| compound | space group | case | functional | result |
|---|---|---|---|---|
| Mg4La2PtLi | Pm | - | GGA-PBEsol | average volume per atom 23.8 Å^3/atom |
| Ta4Mo(100) surface | I4/m | 10.9 Å slab | r²SCAN+D3(BJ) | density of states N(E) averaged over approximately E_F ± 0.2 eV 0.975 states/eV per atom |
| silver aluminate | P6_3/mmc | aluminum-site thallium, 1 in every 8 substituted | r²SCAN+rVV10 | energy of substitution 8.51 eV |
| TaWMoN3 | P3 | - | SOGGA | density of states N(E) averaged over approximately E_F ± 0.4 eV 0.586 states/eV per atom |